First-principles data

Compound  Symmetry  Case  Functional  Remark  Result
alpha-gallia  No. 167  substitutional gold impurity at the gallium site (AuGa), x_Au = 25%  DFT (LDA)  -  calculated energy gap between occupied and unoccupied states 0.000 eV
strontium disulfide  No. 15  substitutional chlorine impurity at the sulfur site (ClS), 1 in every 16 substituted  DFT-r2SCAN  -  calculated energy gap between occupied and unoccupied states 0.000 eV
Zn2GaNO2  Cmc21  Cd substituting for Ga, 1 in 6  DD-RSH-CAM  -  calculated energy gap between occupied and unoccupied states 1.796 eV; total magnetization of the cell 1 μB; largest on-site spin moment 0.438 μB
Cd3Tl2Sb3  P-1  Pb substituting for Sb (next to 3 Cd and 1 Sb), 1 in 12  vdW-DF-cx  -  calculated energy gap between occupied and unoccupied states 0.000 eV
Ga4NPAs2  No. 38  substitutional silicon impurity at the arsenic site (SiAs), 1 in every 8 substituted  DFT (LDA)  -  calculated energy gap between occupied and unoccupied states 0.000 eV
epsilon-iron monosilicide  -  substitutional zinc impurity at the silicon site (ZnSi), 1 in every 16 substituted  optPBE-vdW  doubtful: the moment doesn't fit the electron count, so bands are partly filled on this k-mesh  calculated energy gap between occupied and unoccupied states 0.000 eV
Zn5Cd2S5Se2  No. 160  substitutional antimony impurity at the selenium site (SbSe) (next to 1 Cd and 3 Zn), x_Sb = 25%  vdW-DF3-opt2  -  calculated energy gap between occupied and unoccupied states 0.000 eV
PrSr2SbO6  No. 14  substitutional rubidium impurity at the strontium site (RbSr), x_Rb = 25%  HLE16  -  calculated energy gap between occupied and unoccupied states 0.000 eV
Pb2Cd2SnS5  R-3m  N substituting for S (next to 3 Cd and 3 Pb), 1 in 20  r2SCAN+rVV10+SOC  -  calculated energy gap between occupied and unoccupied states 0.000 eV
stannite-type CdCu2GeTe4  -  substitutional silver impurity at the copper site (AgCu), 1 in every 8 substituted  evGW0@r2SCAN  -  calculated energy gap between occupied and unoccupied states 0.270 eV
KLiMgO2  C2/m  neutral O vacancy (5-fold site), 30-atom cell  DD-RSH-CAM  -  calculated energy gap between occupied and unoccupied states 3.772 eV
In7CdP4As3Sb  No. 1  close dopant pair  r2SCAN+SOC  -  calculated energy gap between occupied and unoccupied states 0.000 eV
CuMg5O6  No. 12  substitutional iron impurity at the copper site (FeCu), 1 in every 4 substituted  HISS  -  calculated energy gap between occupied and unoccupied states 1.395 eV; total magnetization of the cell 7 μB; largest on-site spin moment 3.561 μB
Nb3TaN4  No. 38  neutral nitrogen vacancy (VN) (next to 4 Nb and 2 Ta), 24-atom supercell  vdW-DF-cx  -  calculated energy gap between occupied and unoccupied states 0.000 eV
VNICl3  -  substitutional sulfur impurity at the chlorine site (S(Cl)) (site 3 of 3) in a sheet, x_S = 8.33%  DFT-PBEsol  -  calculated energy gap between occupied and unoccupied states 0.197 eV
Sr2Cs2AsSb  No. 99  neutral strontium self-interstitial (Sr(i)), 24-atom supercell  DD-RSH-CAM  -  calculated energy gap between occupied and unoccupied states 1.096 eV
InO  I4/mmm  Pb substituting for In, 25% Pb  DFT (LDA)  -  calculated energy gap between occupied and unoccupied states 0.000 eV
Bi2Sb2Se3Te3  C2/m  neutral Te-on-Bi antisite, 30-atom cell  PBEsol+D3(BJ)  -  calculated energy gap between occupied and unoccupied states 0.000 eV
tin(IV) sulfide  No. 141  substitutional germanium impurity at the sulfur site (GeS), 1 in every 16 substituted  DFT-HSE06  doubtful: the moment doesn't fit the electron count, so bands are partly filled on this k-mesh  calculated energy gap between occupied and unoccupied states 0.000 eV; total magnetization of the cell 1 μB; largest on-site spin moment 0.227 μB
PdSc2  No. 227  substitutional lutetium impurity at the scandium site (LuSc) (14-fold site), 1 in every 16 substituted  DFT-r2SCAN  -  calculated energy gap between occupied and unoccupied states 0.000 eV
Ga8P3As5  No. 8  substitutional nitrogen impurity at the phosphorus site (NP) (site 3 of 3), 1 in every 6 substituted  DFT-PBEsol  -  calculated energy gap between occupied and unoccupied states 0.000 eV
gadolinium vanadate  No. 141  substitutional silicon impurity at the oxygen site (Si(O)), x_Si = 12.5%  DD-RSH-CAM  -  calculated energy gap between occupied and unoccupied states 2.007 eV; total magnetization of the cell 16 μB; largest on-site spin moment 6.991 μB
InCuMg2Se4  No. 8  neutral selenium vacancy (VSe) (next to 1 In and 3 Mg), 32-atom supercell  DFT-r2SCAN  -  calculated energy gap between occupied and unoccupied states 0.128 eV
La2BiSbTe2  P-4m2  Mn substituting for Bi, 1 in 4  r2SCAN-L  doubtful: the moment doesn't fit the electron count, so bands are partly filled on this k-mesh  calculated energy gap between occupied and unoccupied states 0.000 eV
Sc2MnS4  C2/m  Cl substituting for S (4-fold site), 1 in 16  DFT-PBEsol  -  calculated energy gap between occupied and unoccupied states 0.000 eV
Bi3Rh6Te8Se  No. 1  widely separated impurity pair  r2SCANh  -  calculated energy gap between occupied and unoccupied states 0.000 eV
stannite Cu2CdGeSe4  I-42m  -  PBEsol0  -  calculated energy gap between occupied and unoccupied states 1.325 eV
ilmenite-type LiNbO3  R-3  Co substituting for Li, 25% Co  DFT-HSE06  -  calculated energy gap between occupied and unoccupied states 1.459 eV; total magnetization of the cell 2 μB; largest on-site spin moment 2.253 μB
zircon-type ZrSiO4  -  substitutional rhodium impurity at the silicon site (RhSi), x_Rh = 25%  DFT-r2SCAN  -  calculated energy gap between occupied and unoccupied states 0.836 eV
Hg4SSe3  No. 31  substitutional chlorine impurity at the selenium site (ClSe) (site 1 of 2), 1 in every 12 substituted  DFT-HSE06  -  calculated energy gap between occupied and unoccupied states 0.000 eV
Bi2Au4LaBa9  No. 12  widely separated impurity pair  DFT-HSE06  -  calculated energy gap between occupied and unoccupied states 0.000 eV
Nb4AsP3  No. 7  neutral phosphorus vacancy (VP) (site 2 of 3), 32-atom supercell  optPBE-vdW  doubtful  calculated energy gap between occupied and unoccupied states 0.000 eV